We ran DFT (LDA) on a sheet of 1T-CaI₂ (1L nanosheet) and found that its ionization potential is 6.9 eV.
We ran OFR2 on CaAl₄ (#139) and found that its calculated bandgap is 0.0 eV.
When CoNi₃B₄ (#8) is calculated with mBEEF (remark: doubtful: it includes the strain energy of another functional's geometry), the excess enthalpy over a mechanical mixture of Cmcm NiB and Cmcm CoB is -0.768 meV per atom.
When Cu-site Te in rhombohedral β-CuCNS (site fraction 1/8) is calculated with hybrid DFT (HSE06) (remark: doubtful: differences from other cells or methods may come from unequal k-meshes, smearings or other settings), the highest spin moment of any atom is 0.576 Bohr magnetons.
When Ga2Se2Te (I41md) is calculated with MVS, the calculated largest gap near EF is 2.733 eV and the calculated ε(lowest unoccupied) − ε(highest occupied) is 2.733 eV.
We ran hybrid DFT (HSE06) on the (010) facet of LiCrGe₂O₆ (#15) (slab thickness = 8.5 Å) and found that its average nearest-neighbor distance ⟨dNN⟩ is 1.742 angstrom, its slab thickness between the outermost nuclei is 10.64 angstrom and its minimum atomic pair distance r_min is 1.651 angstrom.
When the (010) facet of CaAg₃Ga₃ (#11) (slab thickness = 4.4 Å) is calculated with hybrid DFT (HSE06), the vacuum work function is 3.9 eV.
When O-site H (site 5 of 5) in BaTiO₃ (#20) (site fraction 1/18) is calculated with DFT (PBEsol) (remark: doubtful: the moment doesn't fit the electron count, so bands are partly filled on this k-mesh), the net spin magnetic moment per cell is 0.564 Bohr magnetons and the highest spin moment of any atom is 0.213 Bohr magnetons.
When the (100) facet of Ba₂CuO₃ (#71) (slab thickness = 9.4 Å) is calculated with MS-PBEl, the density of states within about 0.2 eV of the Fermi energy is 0.241 states/eV per atom.
We ran r2SCAN+rVV10 on the (010) facet of NbW (#65) (slab thickness = 6.8 Å) and found that its calculated bandgap is 0.0 eV.
We ran DFT (r2SCAN) on the (110) facet of Nb₂WCrC₂ (#99) (slab thickness = 4.4 Å) and found that its average nearest-neighbor distance ⟨dNN⟩ is 2.059 angstrom, its slab thickness between the outermost nuclei is 2.521 angstrom and its minimum atomic pair distance r_min is 1.945 angstrom.
We ran SG4 on CaLa₂Si₂ (#127) and found that its density of states within about 0.4 eV of the Fermi energy is 0.610 states/eV per atom.
When AgAl₅Se₈ (#111) is calculated with DFT (r2SCAN), the harmonic average of the effective mass of holes over crystal directions is 0.933 m₀, the polycrystalline shear modulus in the Voigt-Reuss-Hill approximation is 19.55 GPa, the Hill Young's modulus EH is 50.23 GPa, the elastic tensor component C11 is 65.06 GPa, the elastic tensor component C12 is 41.46 GPa and the elastic tensor component C13 is 25.14 GPa.
When S-site N (next to 2 Mn and 1 Ni) in MnNiS₄ (#74) (x_N = 6.25%) is calculated with DFT (PBEsol) (remark: not the ground state), the density of states within about 0.4 eV of the Fermi energy is 0.452 states/eV per atom, the spin polarization near the Fermi level is -12.72 %, the net spin magnetic moment per cell is 8.942 Bohr magnetons and the highest spin moment of any atom is 2.458 Bohr magnetons.
We ran DFT (r2SCAN) on Pd-site Au in PdSn₅ (#69) (site fraction 1/4) and found that its density of states within about 0.4 eV of the Fermi energy is 0.430 states/eV per atom.
When the (110) surface of HfTi2V2N5 (I4/mmm) (8.5 Å film) is calculated with r2SCAN+SOC, the vacuum work function is 2.8 eV.
We ran hybrid DFT (HSE06) on neutral interstitial Au in PtAu₂ (#139) (Pt-rich limit, 27-atom supercell) (remark: doubtful: it includes the strain energy of another functional's geometry) and found that its E_f is 6.1 eV.
When the (001) surface of LaNiAu2 (Cmcm) (11.2 Å film) is calculated with DFT (PBEsol), the vacuum work function is 4.5 eV.
When neutral interstitial Cd in CdIn₂GeN₄ (#121) (supercell size: 32 atoms) is calculated with hybrid DFT (HSE06), the calculated largest gap near EF is 0.731 eV and the calculated ε(lowest unoccupied) − ε(highest occupied) is 0.000 eV.
When the (100) facet of Sc₄Bi₂O (#139) (slab thickness = 4.3 Å) is calculated with hybrid DFT (HSE06) (remark: doubtful: it includes the strain energy of another functional's geometry), the surface energy is 0.9 J/m^2.
When a neutral Pb-on-S antisite in MgPb2SSe2 (P3m1) (24-atom cell, from the pure elements) is calculated with MS-B86bl, the E_f is 3.4 eV.
When BaMgPdZn (#160) is calculated with DFT (r2SCAN), the density of states within about 0.4 eV of the Fermi energy is 0.537 states/eV per atom.
When the (100) facet of BiSO (#139) (slab thickness = 5.9 Å) is calculated with SOGGA (remark: doubtful: it includes the strain energy of another functional's geometry), the surface energy is 0.8 J/m^2.
We ran hybrid DFT (HSE06) on AgSn₄Sb₅ (#139) and found that its density of states within about 0.4 eV of the Fermi energy is 0.416 states/eV per atom.